Computed values

Crystal	Space group	Functional	Lattice constant a [Å]	Density [g/cm³]	Mean distance to the nearest neighbour [Å]	measured
titanium thallium nitride Ti3TlN	No. 221	PBE	4.212	8.046	2.280	a = 4.191 Å (perovskite)